Computed values

## WC (space group P-6m2), WC-type crystal, 1D strain normal to (11-20), transverse cell dimensions held constant
RPBE results
remark: not checked against measurements
theoretical strength σth without Poisson contraction (uniaxial strain, first Cauchy stress peak): 70.9 GPa
engineering strain corresponding to the ideal tensile strength: 27 %

## GaSb (space group F-43m), under uniaxial strain perpendicular to (110), in-plane lattice parameters fixed
DFT-r2SCAN results
remark: not checked against measurements
theoretical strength σth without Poisson contraction (uniaxial strain, first Cauchy stress peak): 11.0 GPa
engineering strain corresponding to the ideal tensile strength: 24 %
theoretical strength as a fraction of the constrained modulus: 0.105

## Ru (space group Fm-3m), in uniaxial strain normal to (111), lateral lattice held
DFT-PBEsol results
remark: not checked against measurements; in r2SCAN an instability sets in before the peak
theoretical strength σth without Poisson contraction (uniaxial strain, first Cauchy stress peak): 56.7 GPa
engineering strain corresponding to the ideal tensile strength: 21 %

## TaAl3 (space group I4/mmm), D022 structure, in uniaxial strain normal to (001), lateral lattice held
RPBE results
remark: not checked against measurements; in r2SCAN an instability sets in before the peak
theoretical strength σth without Poisson contraction (uniaxial strain, first Cauchy stress peak): 27.7 GPa
engineering strain corresponding to the ideal tensile strength: 24 %